silica (SiO2) (No. 152), α-quartz structure, in uniaxial strain normal to (10-10), lateral lattice held
functional: DFT (r2SCAN)
remark: past the peak, where the crystal may have given way
d(Si–O) of the most stretched bond at tensile strain ε = 37.5%: 1.938 Å

a-InGaZnO (In:Ga:Zn = 4:1:1), In atom (neighbours O at 2.05, 2.11, 2.15, 2.23, 2.30 and 2.62 Å; nearest metal Ga at 3.18 Å; 4.9 Å from the defect) at an O vacancy (charge +1; the missing O was bonded to 3 In and 1 Zn; nearest metals In at 2.2 Å, In at 2.3 Å, Zn at 2.6 Å, In at 2.6 Å and Ga at 3.3 Å)
functional: LAK on r2SCAN geometries
remark: a learned potential made the glass; it may ionize in a larger cell; this form is never the stable one in HSE06
l = 0 component of the spin population in the atom's PAW augmentation sphere: 0.004 electrons
p-orbital spin population in the atom's PAW sphere: 0.001 electrons
d-projected spin population within the atomic PAW sphere: 0.000 electrons

the gas-phase dissociation MgCpBr⁺ → MgBr + Cp⁺
functional: ωB97M-V//ωB97X-D3(BJ)
remark: not checked against measurements
fragmentation energy at 0 K: 3.16 eV

F-43m phase of SiGe with B-for-Ge substitution at 6.25% of the Ge positions (doping level 1.5×10²¹ cm⁻³), ordered alloy, periodic array of neutral dopants, at the undoped r2SCAN lattice, no spin-orbit coupling
functional: HSE06 on r2SCAN geometries
remark: not checked against measurements
rms hole–impurity matrix element times supercell volume at momentum transfer 0.80 Å⁻¹, 0.36 eV from the band edge: 31 eV Å³

2H-tungsten diselenide, B replacing W
functional: DD-RSH-CAM
shortest B–Se bond length, q = 0: 2.03 Å
distance of the B atom from the lattice site, charge 0: 0.90 Å
shortest B–Se bond length, q = -1: 2.04 Å
distance of the B atom from the lattice site, charge -1: 0.87 Å
shortest B–Se bond length, q = -2: 2.02 Å
distance of the B atom from the lattice site, charge -2: 0.84 Å

elementary step Al(CH3O)I* + * → Al(CH3O)* + I* on Al3Ta(110) with Al termination
functional: optB88-vdW//rev-vdW-DF2
remark: this method puts whole depositions too far uphill
ΔE of reaction with adsorbates at infinite separation: 0.62 eV

ligand exchange [Hf(HO2)(O2)(OH)3(H2O)]²⁻ + H2O2 → [Hf(HO2)2(O2)(OH)2]²⁻ + 2 H2O in water, ligand, in any protonation state: peroxide
functional: ωB97M-V/SMD//B3LYP-D4 with 12 explicit outer waters
remark: not checked against measurements, and ωB97M-V/SMD's mean absolute error on binding constants is 1.8 log units
log K value for the reaction at 25 °C: 1.8
standard Gibbs free energy change for the reaction at 25 °C: -10.4 kJ/mol

interstitial hydrogen in amorphous indium gallium zinc oxide (In:Ga:Zn = 2:2:1), 168-atom sample no. 8, Fermi level at the conduction band minimum, against ½H2
functional: hybrid DFT (HSE06)
remark: a learned potential made the glass; the activation energy is too high, to judge by measurements
E_form,min + E_mig (long-range), charge +1: 0.38 eV

gaseous CoCl(OH), name: chloro(hydroxo)cobalt
functional: ωB97M-V//ωB97X-D3(BJ)
multiplicity of the electronic ground state: 4

atomic Si adsorbed on Si-terminated tetragonal MoSi2(112) precovered with 4.8 Si per nm², 1.24 nm² cell
functional: rev-vdW-DF2
remark: an adsorbed state may be short-lived
shortest silicon-silicon bond from adsorbate to surface: 2.40 Å
minimum adsorbate–surface Si–Mo distance: 2.90 Å

clean (110)-oriented RuAl surface, surface Ru atom (bonded to 6 Al and 4 Ru, and to Al of the adsorbate; level with the adsorbate-free surface's top heavy atom) beside intact adsorbed AlHMe2, coverage 1.00 per nm²
functional: r2SCAN ΔSCF on r2SCAN+rVV10 geometries
remark: its lab check passed, but had no case like this; partly dissociated, with a bond stretched by over 18%; its calibration, in a metal, may not carry over; at best metastable, as a reacted form is lower
Ru 3d5/2 core-level binding energy (CLBE, Fermi-level reference, aligned to one measured peak): 278.54 eV

CsCl-type RuAl(110) / 4 atomic planes of hcp Ti(0001) / CsCl-type RuAl(110) junction, listed from the bottom up, matched at 6:10:6 surface cells, strained by up to 1.1%, each crystal's close-packed rows turned from the last one's by 19° then 19°
functional: DFT (r2SCAN)
remark: this method missed its lab check; an idealized interface
work of adhesion of the interface between Ti and the upper RuAl: 4.53 J/m²